Relaxed structures from a DFT study of a Si dangling bond (backed by two O and one Si) near the interface of SiO2 on Si(110)

They can include metastable forms and reference structures, such as a clean host or a free molecule. Learned potentials proposed many of the starting structures, and made any amorphous part.

A reaction's end (H8NO73Si152, net moment 1 μB), relaxed in r2SCAN:
234
Lattice="10.8886 0 0 0 11.5491 0 -0.1241 0.8352 31.0585" pbc="T T T"
Si 1.494 0.312 0.628
Si 7.918 2.152 0.643
Si 1.51 4.093 0.56
Si 2.856 6.04 0.699
Si 7.947 6.074 0.675
Si 1.429 7.893 0.671
Si 2.717 9.863 0.713
Si 6.615 0.204 0.842
Si 2.896 2.197 0.785
Si 8.061 9.924 0.826
Si 6.662 4.124 0.866
Si 6.679 8.032 0.878
Si 9.496 2.192 2.443
Si 0.006 0.291 2.503
Si 0.02 4.108 2.452
Si 9.515 6.035 2.469
Si 10.876 7.954 2.551
Si 9.535 9.903 2.633
Si 4.064 6.036 2.711
Si 3.985 9.878 2.702
Si 5.338 0.242 2.772
Si 4.044 2.199 2.802
Si 5.389 4.112 2.796
Si 5.373 7.99 2.791
Si 1.29 0.277 4.513
Si 8.18 2.19 4.458
Si 1.285 4.122 4.484
Si 8.183 6.038 4.472
Si 1.294 7.96 4.53
Si 6.814 0.265 4.581
Si 2.631 2.2 4.63
Si 6.832 4.116 4.604
Si 2.648 6.039 4.568
Si 6.825 7.967 4.61
Si 2.63 9.892 4.588
Si 8.177 9.894 4.567
Si 9.501 2.196 6.421
Si 10.848 4.125 6.433
Si 9.498 6.05 6.435
Si 5.425 0.276 6.484
Si 10.854 0.274 6.461
Si 4.061 2.205 6.498
Si 5.433 4.123 6.495
Si 4.061 6.045 6.463
Si 5.425 7.97 6.502
Si 10.854 7.967 6.47
Si 4.058 9.9 6.473
Si 9.508 9.897 6.496
Si 1.353 0.281 8.374
Si 6.782 0.282 8.399
Si 2.706 2.208 8.41
Si 8.141 2.205 8.354
Si 1.345 4.133 8.352
Si 6.786 4.132 8.408
Si 2.711 6.053 8.387
Si 8.138 6.059 8.367
Si 1.355 7.98 8.378
Si 6.779 7.983 8.425
Si 2.714 9.905 8.407
Si 8.139 9.905 8.407
Si -0.006 0.288 10.3
Si 5.429 0.291 10.32
Si 4.072 2.217 10.324
Si 9.524 2.215 10.265
Si -0.016 4.143 10.274
Si 5.429 4.139 10.325
Si 4.08 6.07 10.305
Si 9.521 6.074 10.276
Si -0.003 7.991 10.303
Si 4.078 9.916 10.331
Si 9.53 9.915 10.304
Si 5.434 7.992 10.355
Si 2.705 2.228 12.234
Si 8.169 2.224 12.19
Si 1.356 4.165 12.192
Si 6.814 4.156 12.222
Si 2.724 6.081 12.22
Si 8.169 6.083 12.208
Si 1.363 8.008 12.225
Si 8.181 9.925 12.229
Si 1.358 11.847 12.227
Si 6.816 11.846 12.217
Si 6.811 8.017 12.272
Si 2.725 9.926 12.262
Si 4.11 2.232 14.117
Si 9.562 2.238 14.083
Si 0.008 4.168 14.114
Si 5.448 4.16 14.136
Si 4.128 6.115 14.111
Si 9.538 6.103 14.118
Si 0.004 8.02 14.148
Si 5.457 11.87 14.134
Si 5.453 8.041 14.211
Si 9.536 9.941 14.16
Si 4.081 9.957 14.209
Si 0.014 11.862 14.161
Si 1.508 4.158 15.931
Si 8.257 2.256 16.015
Si 6.834 4.148 16.032
Si 2.764 6.115 16.005
Si 8.119 6.107 15.996
Si 8.114 9.96 16.043
Si 6.827 11.915 16.037
Si 2.826 2.222 16.069
Si 1.374 8.033 16.07
Si 1.364 11.912 16.096
Si 6.747 8.042 16.198
Si 2.722 9.97 16.161
Si 0.228 4.234 17.829
Si 9.565 5.985 17.802
Si 9.668 2.401 17.914
Si 4.079 6.033 17.933
Si 10.739 8.034 17.878
Si 9.467 10.051 17.926
Si 4.18 2.25 18.012
Si 5.518 4.177 17.98
Si 0 11.905 18.035
Si 5.505 11.856 17.971
Si 4.044 10.042 18.137
Si 5.315 7.992 18.15
O 8.653 2.856 19.147
H 3.288 2.256 19.213
O 8.723 5.622 19.209
O 1.048 4.361 19.282
O 3.171 5.955 19.317
O 6.478 11.737 19.314
O 6.445 4.267 19.359
O 8.587 10.099 19.372
O 0.907 11.694 19.406
O 3.209 10.394 19.546
O 6.08 7.695 19.62
Si 8.017 4.232 19.715
Si 0.523 7.981 20.073
Si 1.967 5.341 20.178
Si 7.45 10.878 20.248
Si 1.841 10.757 20.333
H 9.19 8.784 20.414
O 1.097 6.616 20.718
O 1.147 9.325 20.695
H 9.273 7.171 20.854
N 9.762 8.067 20.889
Si 6.069 8.219 21.138
O 6.718 9.708 21.107
O 8.285 4.194 21.289
O 8.117 11.897 21.31
O 2.505 4.559 21.47
O 4.594 8.313 21.809
O 1.968 11.489 21.757
H 9.863 8.356 21.863
O 6.911 7.213 22.131
O 3.096 2.134 22.373
O 4.954 4.002 22.367
Si 3.357 3.721 22.53
Si 7.71 0.848 22.796
O 6.603 2.016 22.779
Si 8.71 4.605 22.767
O 9.114 6.187 22.868
Si 2.089 1.015 22.957
O 9.968 3.748 23.267
O 0.708 1.718 23.428
Si 6.067 3.406 23.396
Si 7.976 7.243 23.374
Si 4.408 8.386 23.422
O 8.375 8.828 23.5
O 9.032 1.304 23.573
O 7.356 4.362 23.635
O 7.033 11.171 23.569
O 3.172 9.325 23.808
Si 10.215 2.313 23.988
O 4.088 6.898 23.996
O 2.926 4.081 24.057
O 5.796 8.951 24.064
Si 7.207 9.733 24.234
O 2.682 11.815 24.267
O 0.761 10.135 24.65
O 5.316 3.251 24.829
Si 2.362 10.317 24.806
O 7.729 6.821 24.922
H 0.291 9.409 25.066
Si 3.878 3.806 25.353
Si 3.579 6.706 25.533
O 10.126 2.543 25.593
O 1.97 6.93 25.628
O 7.588 9.952 25.783
O 10.25 7.157 25.908
O 9.056 4.877 26.145
O 4.008 5.247 26.089
Si 8.779 6.468 26.125
H 6.656 0.722 26.315
O 3.227 2.696 26.307
O 2.839 10.058 26.333
O 4.32 7.865 26.365
Si 0.774 7.022 26.713
Si 9.45 3.433 26.77
Si 6.753 10.904 26.823
O 5.294 10.272 26.978
Si 4.045 9.285 27.095
O 8.111 2.788 27.418
O 8.14 7.048 27.478
O 1.35 1.311 27.58
O 0.987 8.316 27.643
Si 2.627 2.283 27.741
O 0.836 5.758 27.685
O 10.459 3.579 28.026
O 7.465 10.873 28.268
O 9.851 12.023 28.361
O 2.161 3.638 28.503
O 9.676 9.424 28.501
O 3.723 1.482 28.623
Si 0.776 4.463 28.633
O 3.836 8.888 28.647
O 7.363 4.946 28.704
Si 7.429 3.347 28.786
Si 7.396 6.543 28.819
Si 0.353 9.175 28.849
Si 0.53 12.12 28.76
O 5.905 2.836 28.852
O 5.886 7.134 28.867
O 1.106 10.609 28.906
Si 8.925 10.802 28.911
Si 4.786 2.051 29.704
Si 4.743 7.981 29.653
O 8.282 2.904 30.099
O 8.274 6.97 30.118
O 0.669 1.326 30.184
O 0.544 4.87 30.175
O 0.491 8.486 30.296
O 3.745 6.979 30.439
O 5.515 0.885 30.55
O 8.857 10.871 30.515
H 3.53 10.704 30.625
O 3.985 3.03 30.708
O 5.506 8.983 30.658
H 5.59 5.025 30.782

A reaction's end (H8NO73Si152, net moment 1 μB), relaxed in r2SCAN:
234
Lattice="10.8886 0 0 0 11.5491 0 -0.1241 0.8352 31.0585" pbc="T T T"
Si 1.529 4.121 0.544
Si 1.504 0.331 0.626
Si 7.934 2.173 0.636
Si 7.972 6.098 0.644
Si 2.878 6.066 0.692
Si 1.444 7.914 0.686
Si 2.732 9.886 0.71
Si 6.636 0.224 0.844
Si 2.909 2.218 0.77
Si 8.077 9.94 0.826
Si 6.683 4.149 0.855
Si 6.698 8.05 0.869
Si 9.515 2.22 2.439
Si 0.041 4.136 2.444
Si 0.024 0.318 2.506
Si 9.531 6.06 2.455
Si 0.007 7.978 2.563
Si 9.555 9.928 2.634
Si 4.083 6.061 2.708
Si 4.005 9.903 2.697
Si 5.355 0.27 2.772
Si 4.059 2.228 2.792
Si 5.412 4.138 2.788
Si 5.394 8.013 2.785
Si 1.309 0.304 4.515
Si 8.199 2.218 4.455
Si 1.301 4.149 4.482
Si 8.202 6.064 4.463
Si 1.313 7.986 4.539
Si 6.83 0.294 4.582
Si 2.65 2.229 4.625
Si 6.849 4.143 4.602
Si 2.668 6.065 4.565
Si 6.843 7.993 4.605
Si 2.651 9.919 4.585
Si 8.194 9.923 4.566
Si 9.515 2.221 6.423
Si -0.024 4.151 6.432
Si 9.512 6.075 6.432
Si -0.017 0.3 6.461
Si 5.441 0.303 6.485
Si 4.074 2.229 6.498
Si 5.449 4.148 6.494
Si 4.075 6.068 6.464
Si -0.018 7.994 6.476
Si 5.442 7.995 6.497
Si 4.074 9.924 6.472
Si 9.522 9.923 6.497
Si 1.364 0.301 8.38
Si 6.792 0.303 8.409
Si 2.719 2.23 8.412
Si 8.154 2.227 8.358
Si 1.355 4.153 8.359
Si 6.796 4.151 8.413
Si 2.724 6.074 8.39
Si 8.15 6.08 8.365
Si 1.365 7.999 8.388
Si 6.788 8.001 8.426
Si 2.726 9.925 8.406
Si 8.149 9.925 8.408
Si -0.002 0.302 10.303
Si 5.436 0.305 10.332
Si 4.076 2.231 10.334
Si 9.528 2.229 10.277
Si -0.006 4.16 10.285
Si 5.439 4.155 10.333
Si 4.08 6.08 10.318
Si 9.523 6.086 10.284
Si 0.004 8.005 10.313
Si 4.078 9.928 10.341
Si 9.528 9.926 10.315
Si 5.439 8.005 10.355
Si 2.701 2.232 12.24
Si 8.17 2.23 12.203
Si 1.352 4.166 12.215
Si 6.815 4.16 12.239
Si 2.721 6.086 12.234
Si 8.171 6.09 12.215
Si 1.358 8.009 12.25
Si 8.178 9.931 12.242
Si 1.351 11.849 12.236
Si 6.814 11.851 12.238
Si 6.808 8.017 12.28
Si 2.72 9.934 12.27
Si 4.089 2.228 14.136
Si 9.545 2.226 14.11
Si 5.439 4.149 14.149
Si -0.006 4.16 14.137
Si 4.112 6.103 14.136
Si 9.52 6.09 14.14
Si 0.005 8.007 14.181
Si 5.442 8.036 14.214
Si 9.525 9.924 14.175
Si 4.077 9.952 14.209
Si 0.001 11.849 14.166
Si 5.451 11.869 14.157
Si 8.236 2.232 16.044
Si 1.448 4.163 15.99
Si 2.75 6.094 16.034
Si 8.081 6.081 16.002
Si 2.775 2.222 16.071
Si 6.804 4.118 16.058
Si 1.37 8.015 16.11
Si 8.116 9.932 16.067
Si 1.366 11.887 16.092
Si 6.814 11.882 16.076
Si 6.729 8.019 16.2
Si 2.722 9.947 16.16
Si 9.656 2.379 17.947
Si 0.149 4.299 17.895
Si 9.394 6.053 17.913
Si 4.121 2.209 18.01
Si 5.479 4.116 18.012
Si 4.065 6.001 17.974
Si 10.799 8.051 17.978
Si 9.477 10.05 17.955
Si 5.466 11.83 18.008
Si 0.018 11.899 18.03
Si 5.313 7.957 18.166
Si 4.02 9.994 18.164
H 8.847 7.52 18.291
H 3.227 2.223 19.208
O 8.615 2.683 19.197
O 1.003 4.396 19.316
O 8.672 5.405 19.269
O 3.141 5.948 19.334
O 8.572 10.226 19.34
O 6.393 4.091 19.392
O 0.916 11.684 19.398
O 6.405 11.764 19.365
O 3.154 10.303 19.549
O 6.108 7.666 19.605
Si 7.96 4.046 19.786
Si 1.937 5.364 20.227
Si 0.332 7.955 20.28
Si 7.433 10.911 20.264
Si 1.796 10.707 20.351
H 9.106 7.137 20.702
H 9.13 8.786 20.717
O 1.044 9.33 20.733
O 1.092 6.619 20.795
N 9.655 7.953 20.947
Si 6.136 8.192 21.13
O 6.715 9.705 21.075
O 8.073 11.918 21.349
O 8.196 4.018 21.36
O 2.516 4.539 21.476
O 1.991 11.474 21.746
O 4.661 8.235 21.808
O 7.021 7.213 22.091
O 3.074 2.125 22.403
O 4.953 3.974 22.415
Si 3.351 3.709 22.556
Si 8.693 4.517 22.801
Si 7.678 0.807 22.857
O 6.568 1.97 22.871
O 9.174 6.062 22.85
Si 2.092 0.975 22.969
O 9.956 3.645 23.269
Si 8.16 7.264 23.272
Si 4.466 8.326 23.417
O 0.694 1.629 23.459
Si 6.058 3.38 23.457
O 8.444 8.861 23.491
O 6.995 11.116 23.596
O 9.007 1.224 23.651
O 7.358 4.31 23.71
O 3.228 9.277 23.78
Si 10.206 2.233 24.017
O 4.119 6.851 24.014
O 2.911 4.082 24.08
O 5.841 8.88 24.077
Si 7.242 9.676 24.245
O 2.713 11.773 24.266
H 0.382 9.211 24.546
O 0.798 10.073 24.597
O 7.848 6.845 24.837
Si 2.395 10.261 24.763
O 5.293 3.245 24.886
Si 3.853 3.807 25.38
O 10.145 2.512 25.62
Si 3.607 6.704 25.55
O 2.007 6.982 25.64
O 7.608 9.91 25.801
O 10.296 7.162 25.927
O 9.096 4.879 26.135
O 3.983 5.24 26.131
Si 8.82 6.474 26.079
H 6.722 0.712 26.308
O 3.192 2.697 26.329
O 2.848 10.015 26.304
O 4.374 7.851 26.38
Si 0.813 7.034 26.727
Si 9.472 3.437 26.766
Si 6.777 10.889 26.808
O 5.296 10.3 26.954
Si 4.07 9.284 27.073
O 8.126 2.805 27.418
O 8.139 7.034 27.431
O 1.353 1.296 27.608
O 0.903 5.734 27.657
O 1.017 8.286 27.715
Si 2.624 2.272 27.765
O 10.467 3.59 28.038
O 7.46 10.85 28.274
O 9.846 12.014 28.365
O 9.679 9.409 28.517
O 3.734 1.477 28.64
O 2.163 3.61 28.56
Si 0.793 4.467 28.631
O 3.864 8.913 28.638
O 7.368 4.958 28.723
Si 7.445 3.36 28.781
Si 7.418 6.558 28.788
Si 0.52 12.112 28.776
O 5.923 2.84 28.857
O 5.912 7.157 28.869
Si 0.353 9.168 28.875
O 1.1 10.606 28.946
Si 8.923 10.788 28.908
Si 4.765 8.008 29.64
Si 4.805 2.055 29.704
O 8.298 2.918 30.1
O 8.299 6.992 30.092
O 0.648 1.326 30.202
O 0.554 4.908 30.17
O 0.471 8.501 30.341
O 3.768 7.01 30.439
O 8.864 10.875 30.515
O 5.534 0.895 30.561
H 3.545 10.722 30.623
O 4.015 3.039 30.717
O 5.521 9.009 30.658
H 5.596 5.045 30.785

A reaction's end (H8NO73Si152, net moment 1 μB), relaxed in HSE06:
234
Lattice="10.8886 0 0 0 11.5491 0 -0.1241 0.8352 31.0585" pbc="T T T"
Si 1.513 4.09 0.574
Si 1.5 0.308 0.66
Si 7.918 2.158 0.671
Si 2.856 6.041 0.711
Si 7.945 6.077 0.691
Si 1.43 7.894 0.695
Si 2.72 9.861 0.748
Si 2.898 2.196 0.809
Si 8.049 9.927 0.84
Si 6.61 0.212 0.865
Si 6.662 4.128 0.891
Si 6.674 8.031 0.896
Si 0.003 0.291 2.523
Si 9.497 2.194 2.465
Si 0.018 4.11 2.463
Si 9.513 6.035 2.483
Si 10.872 7.954 2.567
Si 9.533 9.904 2.642
Si 4.063 6.036 2.724
Si 3.986 9.878 2.73
Si 5.336 0.243 2.794
Si 4.048 2.202 2.822
Si 5.39 4.115 2.818
Si 5.371 7.989 2.808
Si 1.289 0.277 4.528
Si 8.179 2.191 4.473
Si 1.283 4.123 4.493
Si 8.183 6.038 4.483
Si 1.292 7.96 4.542
Si 6.817 0.265 4.596
Si 2.627 2.201 4.642
Si 6.834 4.117 4.621
Si 2.645 6.04 4.577
Si 6.826 7.965 4.622
Si 2.627 9.892 4.607
Si 8.176 9.894 4.576
Si 9.501 2.196 6.43
Si 10.847 4.125 6.439
Si 9.498 6.05 6.442
Si 5.423 0.276 6.491
Si 10.852 0.273 6.47
Si 4.06 2.205 6.504
Si 5.43 4.123 6.504
Si 4.061 6.045 6.468
Si 5.423 7.969 6.509
Si 10.852 7.966 6.478
Si 4.059 9.899 6.484
Si 9.508 9.896 6.502
Si 1.353 0.28 8.378
Si 6.781 0.282 8.402
Si 2.704 2.207 8.412
Si 8.139 2.205 8.357
Si 1.345 4.133 8.353
Si 6.785 4.131 8.412
Si 2.71 6.053 8.389
Si 8.135 6.058 8.368
Si 1.355 7.979 8.381
Si 6.778 7.982 8.428
Si 2.713 9.904 8.412
Si 8.137 9.905 8.409
Si -0.008 0.287 10.298
Si 5.428 0.29 10.319
Si 4.073 2.217 10.321
Si 9.525 2.214 10.262
Si -0.018 4.143 10.271
Si 5.426 4.139 10.323
Si 4.08 6.069 10.302
Si 9.521 6.073 10.272
Si -0.005 7.99 10.3
Si 4.079 9.915 10.332
Si 9.53 9.914 10.302
Si 5.432 7.991 10.355
Si 2.702 2.228 12.224
Si 8.167 2.224 12.181
Si 1.356 4.166 12.184
Si 6.815 4.157 12.214
Si 2.723 6.082 12.213
Si 8.169 6.083 12.198
Si 1.364 8.008 12.217
Si 8.181 9.925 12.225
Si 1.359 11.846 12.219
Si 6.817 11.845 12.209
Si 6.813 8.016 12.266
Si 2.724 9.926 12.257
Si 4.111 2.232 14.1
Si 9.565 2.239 14.067
Si 0.008 4.169 14.103
Si 5.446 4.161 14.12
Si 4.129 6.118 14.099
Si 9.54 6.104 14.103
Si 0.006 8.021 14.137
Si 0.012 11.862 14.147
Si 5.456 11.871 14.12
Si 5.454 8.043 14.201
Si 9.537 9.94 14.151
Si 4.083 9.956 14.197
Si 1.515 4.159 15.912
Si 2.83 2.221 16.048
Si 8.259 2.257 15.994
Si 6.839 4.149 16.005
Si 2.766 6.117 15.991
Si 8.117 6.11 15.973
Si 8.111 9.96 16.029
Si 6.831 11.917 16.015
Si 1.374 8.033 16.056
Si 2.72 9.971 16.141
Si 1.368 11.913 16.074
Si 6.743 8.042 16.188
Si 0.233 4.238 17.807
Si 9.564 5.984 17.775
Si 9.675 2.404 17.886
Si 4.083 6.025 17.917
Si 10.731 8.035 17.856
Si 9.466 10.055 17.912
Si 5.511 11.853 17.946
Si 4.19 2.248 17.983
Si 5.528 4.173 17.952
Si 0.004 11.907 18.009
Si 5.305 7.993 18.141
Si 4.041 10.049 18.116
O 8.669 2.854 19.123
H 3.303 2.257 19.185
O 8.724 5.614 19.176
O 6.457 4.253 19.326
O 1.043 4.367 19.261
O 3.182 5.925 19.299
O 6.481 11.721 19.286
O 8.603 10.11 19.366
O 0.904 11.698 19.38
O 3.209 10.417 19.52
O 6.06 7.704 19.613
Si 8.025 4.226 19.685
Si 0.53 7.984 20.048
Si 1.968 5.337 20.159
Si 7.452 10.878 20.231
Si 1.839 10.767 20.307
H 9.21 8.791 20.408
O 1.112 6.624 20.685
O 1.162 9.326 20.653
H 9.296 7.182 20.865
N 9.784 8.077 20.885
Si 6.071 8.224 21.131
O 6.726 9.706 21.085
O 8.294 4.192 21.257
O 8.098 11.905 21.298
O 2.485 4.56 21.462
O 1.94 11.489 21.738
O 4.604 8.321 21.813
H 9.894 8.374 21.854
O 6.916 7.222 22.123
O 4.925 3.977 22.349
O 3.047 2.133 22.355
Si 3.328 3.713 22.518
Si 8.69 4.6 22.741
Si 7.691 0.84 22.787
O 6.585 2.007 22.779
O 9.103 6.178 22.848
Si 2.052 1.009 22.942
O 9.931 3.735 23.263
O 0.671 1.706 23.421
Si 6.044 3.4 23.377
Si 7.978 7.241 23.367
Si 4.418 8.389 23.424
O 8.381 8.822 23.495
O 7.018 11.154 23.545
O 9.006 1.292 23.574
O 7.324 4.37 23.589
O 3.199 9.346 23.806
Si 10.184 2.304 23.987
O 2.913 4.071 24.048
O 4.067 6.91 23.996
O 5.813 8.928 24.067
Si 7.213 9.728 24.224
O 2.657 11.818 24.25
O 0.778 10.108 24.653
O 5.304 3.256 24.815
Si 2.374 10.321 24.802
O 7.748 6.817 24.916
H 0.32 9.379 25.069
Si 3.868 3.805 25.341
Si 3.567 6.71 25.532
O 10.098 2.542 25.589
O 1.961 6.933 25.645
O 7.601 9.967 25.765
O 10.25 7.145 25.936
O 3.998 5.248 26.07
Si 8.776 6.463 26.135
O 9.042 4.873 26.155
H 6.646 0.725 26.307
O 3.226 2.701 26.306
O 2.865 10.069 26.325
O 4.313 7.861 26.367
Si 0.773 7.025 26.737
Si 9.448 3.434 26.778
Si 6.766 10.907 26.811
O 5.317 10.256 26.976
Si 4.06 9.284 27.093
O 8.122 2.792 27.453
O 8.125 7.04 27.483
O 1.37 1.31 27.611
Si 2.641 2.291 27.746
O 0.848 5.772 27.717
O 0.982 8.323 27.659
O 10.476 3.59 28.014
O 7.49 10.886 28.246
O 9.872 12.024 28.393
O 2.171 3.646 28.499
O 9.686 9.431 28.531
O 3.747 1.505 28.623
Si 0.787 4.465 28.641
O 3.856 8.892 28.646
O 7.371 4.95 28.73
Si 7.442 3.355 28.818
Si 7.394 6.544 28.834
Si 0.549 12.117 28.788
O 5.92 2.848 28.89
O 5.884 7.127 28.885
Si 0.361 9.18 28.87
O 1.12 10.608 28.927
Si 8.932 10.809 28.923
Si 4.791 2.064 29.725
Si 4.744 7.983 29.663
O 8.291 2.92 30.133
O 8.266 6.974 30.134
O 0.689 1.314 30.213
O 0.558 4.852 30.186
O 0.503 8.495 30.316
O 3.736 6.994 30.45
O 8.824 10.877 30.521
O 5.511 0.899 30.576
O 3.975 3.031 30.724
O 5.508 8.975 30.672
H 3.533 10.701 30.661
H 5.588 5.023 30.81

A reaction's end (H8NO73Si152, net moment 1 μB), relaxed in HSE06:
234
Lattice="10.8886 0 0 0 11.5491 0 -0.1241 0.8352 31.0585" pbc="T T T"
Si 1.53 4.115 0.56
Si 1.512 0.328 0.657
Si 7.935 2.179 0.666
Si 2.877 6.064 0.706
Si 7.968 6.1 0.661
Si 1.447 7.914 0.705
Si 2.735 9.883 0.744
Si 2.913 2.218 0.798
Si 8.065 9.945 0.84
Si 6.631 0.233 0.868
Si 6.684 4.152 0.881
Si 6.691 8.049 0.885
Si 0.022 0.318 2.525
Si 9.516 2.221 2.462
Si 0.039 4.138 2.457
Si 9.53 6.061 2.47
Si 0.003 7.978 2.576
Si 9.552 9.929 2.642
Si 4.082 6.06 2.722
Si 4.006 9.903 2.724
Si 5.353 0.272 2.796
Si 4.064 2.231 2.814
Si 5.413 4.141 2.811
Si 5.391 8.012 2.802
Si 1.309 0.305 4.528
Si 8.199 2.219 4.471
Si 1.3 4.151 4.491
Si 8.203 6.065 4.473
Si 1.312 7.987 4.548
Si 6.834 0.294 4.596
Si 2.647 2.231 4.637
Si 6.852 4.144 4.618
Si 2.665 6.067 4.575
Si 6.845 7.993 4.616
Si 2.648 9.92 4.603
Si 8.194 9.923 4.574
Si 9.517 2.222 6.432
Si -0.024 4.152 6.438
Si 9.513 6.076 6.438
Si -0.019 0.3 6.469
Si 5.44 0.303 6.492
Si 4.075 2.23 6.503
Si 5.448 4.149 6.502
Si 4.076 6.069 6.469
Si -0.019 7.994 6.482
Si 5.441 7.995 6.504
Si 4.075 9.924 6.482
Si 9.523 9.923 6.502
Si 1.366 0.301 8.382
Si 6.793 0.303 8.411
Si 2.719 2.23 8.413
Si 8.154 2.228 8.361
Si 1.358 4.154 8.36
Si 6.797 4.152 8.415
Si 2.724 6.075 8.392
Si 8.15 6.08 8.366
Si 1.367 8 8.389
Si 6.789 8.001 8.428
Si 2.727 9.926 8.41
Si 8.149 9.925 8.408
Si -0.002 0.302 10.299
Si 5.437 0.305 10.329
Si 4.077 2.231 10.329
Si 9.53 2.23 10.273
Si -0.006 4.161 10.28
Si 5.438 4.155 10.33
Si 4.082 6.08 10.315
Si 9.525 6.087 10.278
Si 0.005 8.006 10.309
Si 4.081 9.928 10.34
Si 9.53 9.926 10.311
Si 5.44 8.006 10.355
Si 2.7 2.232 12.23
Si 8.17 2.231 12.194
Si 1.355 4.167 12.206
Si 6.818 4.16 12.23
Si 2.721 6.087 12.227
Si 8.172 6.09 12.204
Si 1.36 8.01 12.241
Si 8.179 9.93 12.235
Si 1.354 11.848 12.227
Si 6.817 11.851 12.229
Si 6.811 8.017 12.276
Si 2.722 9.934 12.264
Si 4.092 2.227 14.117
Si 9.549 2.226 14.094
Si 5.438 4.15 14.133
Si -0.005 4.16 14.123
Si 4.115 6.104 14.125
Si 9.524 6.091 14.123
Si 5.452 11.869 14.142
Si 0.006 8.008 14.167
Si 5.445 8.036 14.208
Si 9.526 9.923 14.164
Si 4.081 9.951 14.199
Si 0.001 11.848 14.152
Si 2.78 2.22 16.049
Si 8.239 2.232 16.023
Si 6.813 4.119 16.031
Si 1.457 4.16 15.967
Si 2.751 6.095 16.02
Si 8.083 6.085 15.978
Si 1.369 8.015 16.092
Si 2.72 9.947 16.142
Si 8.113 9.933 16.05
Si 1.369 11.887 16.071
Si 6.817 11.884 16.054
Si 6.729 8.02 16.195
Si 9.664 2.377 17.92
Si 0.16 4.288 17.871
Si 9.412 6.03 17.87
Si 10.777 8.046 17.947
Si 9.472 10.054 17.937
Si 4.132 2.208 17.98
Si 5.49 4.112 17.979
Si 4.071 5.992 17.956
Si 5.469 11.827 17.984
Si 0.018 11.897 18.004
Si 4.016 9.999 18.145
Si 5.303 7.957 18.159
H 8.91 7.532 18.267
H 3.242 2.227 19.177
O 8.632 2.69 19.17
O 8.666 5.41 19.218
O 1.008 4.389 19.291
O 3.157 5.91 19.317
O 8.58 10.236 19.327
O 6.406 11.751 19.338
O 6.404 4.083 19.355
O 0.916 11.691 19.37
O 3.155 10.326 19.526
O 6.083 7.672 19.602
Si 7.969 4.051 19.749
Si 1.94 5.354 20.204
Si 0.333 7.952 20.244
Si 7.432 10.911 20.245
Si 1.79 10.714 20.323
O 1.105 6.623 20.747
H 9.119 7.136 20.699
H 9.145 8.785 20.71
O 1.051 9.327 20.677
N 9.669 7.952 20.932
Si 6.134 8.197 21.125
O 6.721 9.703 21.053
O 8.208 4.035 21.321
O 8.058 11.921 21.334
O 2.492 4.541 21.47
O 1.955 11.467 21.73
O 4.667 8.247 21.814
O 7.02 7.222 22.088
O 3.02 2.121 22.378
O 4.921 3.946 22.392
Si 3.32 3.696 22.543
Si 7.66 0.799 22.843
Si 8.673 4.518 22.774
O 9.157 6.059 22.841
O 6.553 1.962 22.858
Si 2.051 0.968 22.952
O 9.918 3.635 23.262
Si 8.152 7.261 23.274
Si 6.034 3.371 23.431
Si 4.469 8.333 23.421
O 0.657 1.618 23.452
O 8.441 8.854 23.492
O 8.98 1.216 23.648
O 6.98 11.103 23.573
O 7.324 4.317 23.659
O 3.245 9.298 23.78
Si 10.174 2.228 24.013
O 4.096 6.867 24.013
O 2.898 4.065 24.07
O 5.848 8.867 24.084
Si 7.242 9.675 24.238
O 2.687 11.779 24.249
H 0.416 9.183 24.543
O 0.812 10.05 24.614
O 7.855 6.84 24.84
Si 2.404 10.268 24.764
O 5.282 3.244 24.866
Si 3.846 3.803 25.366
Si 3.593 6.705 25.548
O 10.115 2.512 25.614
O 1.995 6.976 25.657
O 7.616 9.931 25.785
O 10.291 7.146 25.954
O 9.074 4.873 26.145
O 3.977 5.238 26.108
Si 8.812 6.467 26.092
H 6.694 0.715 26.3
O 3.197 2.7 26.329
O 2.879 10.032 26.299
O 4.36 7.844 26.384
Si 0.808 7.039 26.749
Si 9.468 3.438 26.773
Si 6.785 10.894 26.802
O 5.322 10.274 26.972
Si 4.082 9.28 27.077
O 8.126 7.027 27.441
O 8.137 2.807 27.455
O 1.373 1.298 27.636
O 0.91 5.76 27.701
O 1.009 8.303 27.718
Si 2.639 2.283 27.77
O 10.486 3.603 28.022
O 7.488 10.873 28.255
O 9.87 12.02 28.398
O 9.689 9.422 28.548
O 3.757 1.503 28.643
O 2.174 3.623 28.553
Si 0.802 4.471 28.64
O 3.874 8.907 28.64
Si 7.459 3.367 28.815
O 7.377 4.961 28.751
Si 7.415 6.557 28.805
Si 0.543 12.113 28.803
O 5.939 2.852 28.898
O 5.908 7.147 28.888
Si 0.362 9.176 28.893
Si 8.932 10.803 28.921
O 1.116 10.607 28.967
Si 4.809 2.07 29.727
Si 4.764 8.004 29.652
O 8.308 2.933 30.136
O 8.289 6.996 30.111
O 0.673 1.319 30.229
O 0.565 4.884 30.186
O 0.489 8.508 30.354
O 3.761 7.017 30.454
O 8.833 10.887 30.523
O 5.527 0.91 30.589
O 4.005 3.043 30.735
O 5.52 8.999 30.672
H 3.55 10.721 30.659
H 5.595 5.042 30.814
